First-principles data

Calculations on Ag2HgSnTe2S2 (space group Fmm2) with r2SCAN+rVV10 yield a sulfur electric field gradient (V_zz) of 10.0 ×10²¹ V/m², an asymmetry parameter η of the S EFG tensor of 0.11, a S quadrupolar coupling constant C_Q (absolute value) of 16.8 MHz and a highest nuclear quadrupole resonance frequency of sulfur of 8.42 MHz.
With r2SCAN+U, we obtain for KBaFeO3 (space group Cmce) a 2p-projected electron count per O site in the occupied bands of 5.3 and a centre of gravity of the occupied O 2p states with respect to the top of the valence band of -1.82 eV.
With DFT-r2SCAN, we obtain for tetragonal LiErO2 a G-modulus of 60.6 GPa, an elastic modulus of 154 GPa, a lateral contraction ratio ν of 0.27, a density of 6.98 g/cm3, a bulk modulus of 92.8 GPa and a universal anisotropic index of 1.6.
Calculations on C14H19BrO4 (space group P21) with r2SCAN+rVV10 yield a 2p-projected electron count per C site in the occupied bands of 2.7, a centre of gravity of the occupied C 2p states with respect to the top of the valence band of -4.87 eV, a 1s-projected electron count per H site in the occupied bands of 0.7, a centre of gravity of the occupied H 1s states with respect to the top of the valence band of -4.88 eV, a 2p-projected electron count per O site in the occupied bands of 4.5 and a centre of gravity of the occupied O 2p states with respect to the top of the valence band of -3.61 eV.